DFT results

Formula	Symmetry	Functional	Remark	Formation energy from the elements [eV atom⁻¹]
ordered Cs0.5Rb0.5Ag3Te1.5S0.5	Cm	MACE-MPA-0 (machine-learned potential)	-	-0.40
Pd2LaMg	R-3m	TM	doubtful: it includes the strain energy of another functional's geometry	-0.63
GaRuMnTa	F-43m	r²SCAN	doubtful: it includes the strain energy of another functional's geometry	-0.30
Ga2AlCuIr4	Amm2	r²SCAN	-	-0.49
Pd3Au2Al	Cmmm	HSE06	-	-0.57
Li3ZnSc8Ni4	I4/mmm	PET-OMat-S (machine-learned potential)	-	-0.26
TiW4	I4/m	mBEEF	doubtful: it includes the strain energy of another functional's geometry	-0.07
TaHfSi2C4	P3m1	PET-OMat-S (machine-learned potential)	-	-0.06
Ni8Rh4WNb3	I4/mmm	LDA	doubtful: it includes the strain energy of another functional's geometry	-0.28
Co3Si7	Im-3m	r²SCAN	-	-0.24
ordered ZnS0.8Te0.2	I-4	BEEF-vdW	doubtful: it includes the strain energy of another functional's geometry	-0.76
Al5AsSe4	Immm	PET-OMAD-S (machine-learned potential)	-	-0.45
Fe7Co5Pd2	P4/mmm	mBEEF	doubtful: it includes the strain energy of another functional's geometry	-0.21
BiAsSe	Pnma	mBEEF	doubtful: it includes the strain energy of another functional's geometry	-0.08
Bi2S2Se	Immm	LAK	doubtful: it includes the strain energy of another functional's geometry	-0.33
ordered Mg0.5Hg0.5Te0.25Se0.75	Pm	PBEsol	-	-0.61
Co2IrVTa	Cmmm	PBEsol	-	-0.30
BiAu3Mg4	R-3m	OFR2	doubtful: it includes the strain energy of another functional's geometry	-0.42
MgCaBa6	I4/mmm	LDA	doubtful: it includes the strain energy of another functional's geometry	0.07
Cu2Sb2Se5	C2/m	LDA	doubtful: it includes the strain energy of another functional's geometry	-0.04
Cu3InO2	Cmce	N12	doubtful: it includes the strain energy of another functional's geometry	-0.39
FeCoPt6Ni6	Cm	SevenNet-0 (machine-learned potential)	-	0.09
ordered Hf0.5Ti2.5Co2Li3	Amm2	OFR2	doubtful: it includes the strain energy of another functional's geometry	-0.01
Cu6Pd5Fe	Immm	MACE-MPA-0 (machine-learned potential)	-	-0.08